Computed values

[HSE06 on r2SCAN geometries] a-InZnO (In:Zn = 1:2), O atom (bonded to 2 In and 1 Zn at 1.97 to 2.12 Å), quenched sample no. 7, free of defects (remark: such values missed their lab check; a learned potential made the glass): electric quadrupole coupling constant C_Q of the O-17 nucleus = 4.91 MHz